DFT results

According to HSE06-D3(BJ) on r²SCAN+rVV10 geometries, a bilayer of GaSe-type GaInS2 (S-Ga-In-S from the bottom) midway between AbbA BaaB and AbbA CbbC stacking (sites lettered from the bottom, anions in capitals) (remark: not checked against measurements; sensitive to the layer spacing, which this method didn't relax) has an energy relative to AbbA BaaB stacking of 19.73 meV per unit cell.
According to DFT (LDA), an antiparallel bilayer of GaSe-type AlSe in AbbA AccA stacking (stacking listed bottom to top, anions in uppercase) (remark: not checked against measurements) has an energy relative to AbbA BaaB stacking of 49.36 meV per unit cell and an interlayer spacing between the facing atomic planes of 3.826 Å.
According to rev-vdW-DF2, a bilayer of GaSe-type In2SSe (Se-In-In-S from the bottom) on GaSe-type In2SSe (S-In-In-Se from the bottom) in AbbA CbbC stacking (sites lettered from the bottom, anions in capitals) (remark: not checked against measurements; sensitive to the choice of valence shells) has an energy relative to AbbA BaaB stacking of -3.87 meV per unit cell and an interlayer spacing between the facing atomic planes of 3.008 Å.
At the r²SCAN+rVV10 level, a bilayer of GaSe-type Ga2SSe (S-Ga-Ga-Se from the bottom) on GaSe-type Ga2SSe (Se-Ga-Ga-S from the bottom) in AbbA AccA stacking (stacking listed bottom to top, anions in uppercase) (remark: not checked against measurements) shows an energy relative to AbbA BaaB stacking of 69.61 meV per unit cell and an interlayer spacing between the facing atomic planes of 3.836 Å.